Calculated properties

An ordered monolayer of the phosphonic acid C12H11O3P (R-PO(OH)2 → RPO3H* + H*, R = biphenyl-4-yl, H* on a surface anion) on pristine (101) face of TiO2 in the anatase structure (2.58 molecules per nm², 1 per cell) was studied in rev-vdW-DF2, where its mean count of surface attachment bonds equals 2 per molecule and its average adsorbate–substrate bond length d(O–Ti) equals 2.03 Å.
An O atom (bonded to 1 In and 3 Zn; 2.88 Å from the defect) at an O vacancy (charge +2; the missing O was bonded to 2 In and 1 Zn; nearest metals Zn at 2.1 Å, In at 2.2 Å, In at 2.3 Å, In at 3.3 Å and Zn at 3.5 Å) in amorphous indium gallium zinc oxide with an atomic ratio of In:Ga:Zn = 2:1:3 was studied in r2SCAN (remark: not checked against measurements; a learned potential made the glass; without the cell's charged background, about 0.2 eV higher per unit of positive charge; with the core hole its sign may differ), where its O 1s XPS binding energy shift (initial-state approximation) referenced to the mean of all O sites in the defect-free film equals 0.91 eV and its O 1s binding energy shift in the initial-state approximation, relative to the same atom without the defect equals 0.33 eV.
A Zn atom (bonded to 4 O; 3.13 Å from the defect) at an O vacancy holding one H (charge -1; as H on metal; the missing O was bonded to 1 In, 2 Ga and 1 Zn; nearest metals Ga at 2.0 Å, Zn at 2.0 Å, Ga at 2.2 Å, In at 2.4 Å and Zn at 3.3 Å) in a-InGaZnO4 was studied in r2SCAN (remark: such values missed their lab check; a learned potential made the glass; it may ionize in a larger cell; metals trap two of the electrons, and in HSE06 such forms are almost never as stable as charge +1; the sign means little, as η is near 1), where its ⁶⁷Zn NMR quadrupolar coupling parameter C_Q equals -17.8 MHz and its η (EFG) equals 0.93.
Within r²SCAN on r²SCAN+rVV10 geometries, an N atom (in C3CoNO4; bonded to O and Co, and to Si of the surface) of reacted Co(CO)3(NO) (inserted into a surface Si-Si bond) on (2×1)-reconstructed Si(100) surface with each dimer atom capped by one H (coverage 0.85 per nm²) (remark: other products may be lower) is found to have a ground-state QTAIM charge of N of -0.87 e.